Calculations on P6422 TaSi2(10-11) on P63mc AlN(10-10) with r²SCAN+rVV10 yield a shortest interatomic distance across the interface of 1.79 angstrom and an interface dipole potential step ΔV of 0.713 eV.
With r²SCAN+rVV10, we obtain for Fm-3m Au(111) on Pm-3m K3OI(100) a shortest interatomic distance across the interface of 2.22 angstrom and an interface dipole potential step ΔV of 3.26 eV.
Calculations on Fm-3m CaSe (100) on top of Pm-3m SrZrO₃ (100) with r²SCAN+rVV10 yield a shortest interatomic distance across the interface of 2.36 angstrom and an interface dipole potential step ΔV of 1.94 eV.
Calculations on P6₃/mmc Ru (0001) on top of P4₂/mnm Bi₂MgO₆ (101) with r²SCAN+rVV10 yield a shortest interatomic distance across the interface of 1.99 angstrom and an interface dipole potential step ΔV of -1.69 eV.
Calculations on P2₁/m TaS₃ (10-2) on top of Fm-3m RbCl (100) with r²SCAN+rVV10 yield a shortest interatomic distance across the interface of 3.33 angstrom and an interface dipole potential step ΔV of 0.343 eV.
Calculations on Fm-3m Al (100) on top of Fm-3m NaCl (100) with r²SCAN+rVV10 yield a shortest interatomic distance across the interface of 3.28 angstrom and an interface dipole potential step ΔV of 0.683 eV.
With r²SCAN+rVV10, we obtain for P63/mmc Ti(0001) on F-43m ZnS(111)B, fit 3 a shortest interatomic distance across the interface of 2.41 angstrom and an interface dipole potential step ΔV of -0.565 eV.
Calculations on Fm-3m ZrN(100) on Fm-3m CaO(100), fit 2 with r²SCAN+rVV10 yield a shortest interatomic distance across the interface of 2.29 angstrom and an interface dipole potential step ΔV of 1.16 eV.
Calculations on P4/mmm NbRu (101) on top of P6₃mc AlN (11-20) with r²SCAN+rVV10 yield a shortest interatomic distance across the interface of 2.02 angstrom and an interface dipole potential step ΔV of 0.548 eV.
Calculations on Fm-3m Ir(111) on P3221 SiO2(10-10) with r²SCAN+rVV10 yield a shortest interatomic distance across the interface of 1.98 angstrom.
Calculations on R-3m Bi4Se3(0001) on R-3c InF3(01-12) with r²SCAN+rVV10 yield a shortest interatomic distance across the interface of 2.28 angstrom and an interface dipole potential step ΔV of -0.0457 eV.
Calculations on I4/m Nb₅Se₄ (110) on top of Fm-3m MgSe (100) with r²SCAN+rVV10 yield a shortest interatomic distance across the interface of 2.73 angstrom and an interface dipole potential step ΔV of 0.209 eV.
Calculations on Fm-3m Au (110) on top of P31c Ge₃N₄ (10-10) with r²SCAN+rVV10 yield a shortest interatomic distance across the interface of 2.14 angstrom and an interface dipole potential step ΔV of -0.409 eV.
With r²SCAN+rVV10, we obtain for Fm-3m LaS (100) on top of P6₃/mmc AuSn (10-11) a shortest interatomic distance across the interface of 2.55 angstrom.
With r²SCAN+rVV10, we obtain for Fm-3m Al(110) on I41/amd HfSiO4(101), fit 2 a shortest interatomic distance across the interface of 1.82 angstrom and an interface dipole potential step ΔV of 1.66 eV.
With r²SCAN+rVV10, we obtain for Pm-3n V3Sn(100) on Fm-3m NaH(100) a shortest interatomic distance across the interface of 1.92 angstrom and an interface dipole potential step ΔV of 2.31 eV.